DFT results

r²SCAN gives a W-for-Cd substitution (WCd) in wurtzite CdS (site fraction 1/18) (remark: doubtful) a substitution energy of 4.27 eV.

SevenNet-0 (machine-learned potential) predicts that neutral antisite As on the S sublattice (AsS) in rhombohedral AsLa8S3Te4 (R-3m) (32-atom simulation cell, with respect to the elemental phases) has a formation energy of 0.94 eV.

PBEsol predicts that tetragonal Br4InK3 (I4/mmm) has a bulk modulus of 17 GPa.

r²SCAN gives orthorhombic Co5Ti (Cmmm) (remark: doubtful) a formation energy of -0.12 eV/atom.

r²SCAN predicts that a (110) slab of tetragonal In5NiRh4 (P4/mmm) (d_slab = 4.4 Å) has a surface energy of 1.30 J/m2.

vdW-DF2 gives the (11-20) surface of NaF3 (R-3m) (7.4 Å film) a surface energy of 0.31 J/m2.

r²SCAN gives a (100) slab of tetragonal CdSe5Sn4 (I4/mmm) (d_slab = 8.4 Å) an electron affinity of 3.89 eV.

HISS gives Ta2W (P-3m1) a computed band gap of 0.00 eV.